Computed values

| Compound | System | Method | Remark | Result |
|---|---|---|---|---|
| amorphous InGaZnO_x (In/Ga/Zn molar ratio 1/2/1) | O atom (neighbours Ga at 1.84 Å (which has 4 O), Ga at 1.86 Å (4 O), Zn at 1.89 Å (4 O); 2.48 Å from the defect) at an O vacancy (charge +2; the missing O was bonded to 3 Ga; nearest metals Ga at 2.5 Å, Ga at 2.7 Å, Ga at 3.3 Å, Zn at 3.3 Å and Zn at 3.4 Å), 1 eV smearing, energy calibration from the experimental ZnO peak position | r²SCAN with a full core hole | not checked against measurements; a learned potential made the glass; includes a lasting rearrangement of the glass | O K-edge absorption cross section at the 1st of 2 peaks 1.21 Mb; oxygen K-edge photoabsorption cross section at peak 2 of 2 0.75 Mb |
| unmodified tungsten (110) | ordered monolayer of the phosphonic acid C10H6F17O3P (R-PO(OH)2 → RPO3H* + ½ H2, R = 1H,1H,2H,2H-perfluorodecyl), molecules packed at 2.83 per nm², 1 to a cell | optB88-vdW on rev-vdW-DF2 geometries | not checked against measurements; noisy by about 0.05 eV | surface work function prior to functionalisation 5.08 eV |